{"compound": "Pt8Si2P", "space_group": "C2/m", "method": "DFT (r2SCAN)", "bulk modulus [GPa]": 214}
{"compound": "Dy2SbSe", "space_group": "R-3m", "method": "r2SCAN+rVV10", "density [g/cm³]": 8.34, "energy above competing phases [meV/atom]": 6, "states at Fermi level [per eV per atom]": 0.36}
{"compound": "Si8Te7S", "space_group": "P-1", "method": "r2SCAN+D4", "net moment [μB per atom]": 0.00}
{"compound": "Hf2TiO6", "space_group": "P21/c", "method": "r2SCAN+rVV10", "bulk modulus [GPa]": 136}
{"compound": "KSnO2", "space_group": "P-1", "method": "DD-RSH-CAM with spin-orbit coupling", "calculated excess of the least direct gap over the band gap by DD-RSH-CAM [eV]": 0.07}
{"compound": "Zr4ZnSi", "space_group": "P4/mcc", "method": "DFT (r2SCAN)", "shear modulus [GPa]": 50, "Young's modulus [GPa]": 131}
{"compound": "chalcopyrite ZnSiAs2", "method": "r2SCAN+rVV10", "energy of the cheapest swap of two unlike atoms [eV]": 1.16}
{"compound": "Sr2Mg(AsO4)2", "space_group": "P2_1/c", "method": "DFT (r2SCAN)", "energy of formation [eV per atom]": -2.41}
{"compound": "TaFeSi2", "space_group": "Immm", "method": "DFT (r2SCAN)", "volume [Å³ per atom]": 12.9}
{"compound": "Mn3Sn2Ge", "space_group": "P6/mmm", "method": "DFT (r2SCAN)", "energy of formation [eV per atom]": -0.02}
{"compound": "Hf3Ag4Ga4", "space_group": "Immm", "method": "DFT (r2SCAN)", "volume [Å³ per atom]": 17.8}
{"compound": "Sr9Ni7O21", "space_group": "R-3c", "method": "r2SCAN+U (on a learned potential's structures, which DFT didn't relax again where its forces were small, with any size correction from that potential's own relaxations)", "remark": "here with no correction for the supercell's size", "migration barrier for interstitial Cu along the easiest path [eV]": 0.905}
{"compound": "In2GeSe", "space_group": "I-42d", "method": "G0W0 with spin-orbit coupling", "calculated band gap [eV]": 0.32}
{"compound": "Ti10Ga3Sb3(0001)", "space_group": "P-62m", "method": "DFT (r2SCAN)", "surface energy [J/m²]": 1.54}
{"compound": "Ta4Nb2C5", "space_group": "C2/m", "method": "DFT (r2SCAN)", "energy of formation [eV per atom]": -0.71}
{"compound": "Ba24Nb15O60(SeO4)", "space_group": "R3m", "method": "DFT (r2SCAN)", "remark": "the magnetic order is undecided", "net moment [μB per atom]": 0.01}
{"compound": "Hf2AlN MAX phase", "space_group": "P63/mmc", "method": "DFT-PBEsol", "bulk modulus [GPa]": 165}
{"compound": "Zr32GeTe31", "space_group": "Cm", "method": "DFT (r2SCAN)", "remark": "metallic, and in good metals electrons carry most of the heat", "Debye mean of the sound speeds [km/s]": 2.85, "highest sound speed in any direction [km/s]": 5.12, "lowest sound speed in any direction [km/s]": 1.95, "acoustic impedance of a polycrystal [MRayl]": 33.9, "least lattice thermal conductivity at 300 K by Cahill's model [W/(m K)]": 0.61}
{"compound": "HfSe2S", "space_group": "P2_1/m", "method": "r2SCAN+D4", "energy of formation [eV per atom]": -1.27}
{"compound": "Sc6TeSe3(1 0 -2)", "space_group": "P2_1/m", "method": "DFT (r2SCAN)", "work function [eV]": 3.51}
{"compound": "RhPd5", "space_group": "P-3m1", "method": "r2SCAN+rVV10", "energy of formation [eV per atom]": 0.03}
{"compound": "LuB12(2 1 1)", "space_group": "Fm-3m", "method": "DFT (r2SCAN)", "surface energy [J/m²]": 3.03}
{"compound": "Ti2VO5", "space_group": "C2/c", "method": "r2SCAN+U", "net moment [μB per atom]": 0.00}
{"compound": "SrWN3", "space_group": "P1", "method": "DFT (r2SCAN)", "binding energy of a hydrogen-like donor [meV]": 129.7, "orbital radius of a hydrogen-like donor [Å]": 3.34, "static permittivity that screens a point charge": 16.2}